DFT results

1. Ti3MoC2N2 (space group P4mm): r²SCAN volume 9.9 Å³/atom
2. CaAg2Ga3 (space group P6/mmm, hexagonal): HSE lowest optical phonon at the zone centre (negative if imaginary) 37.00 cm⁻¹
3. Rb2CrCl4 (dirubidium chromium tetrachloride) (space group I4/mmm, tetragonal): r2SCAN+rVV10 density of states within about 0.2 eV of the Fermi level 0.118 states/eV per atom, spin polarisation near the Fermi level 100 %, largest spin moment on one atom 3.640 μB [expt.: ordered moment 3.8 μB (K2NiF4 type, for Cr, 4.3 K, neutron scattering)]
4. BaSiN2 (space group I-42d, tetragonal), (110) in-plane biaxial strain of +2.4%: r²SCAN energy relative to the unstrained cell 7.843 meV/atom, mean in-plane stress, positive in tension 3.547 GPa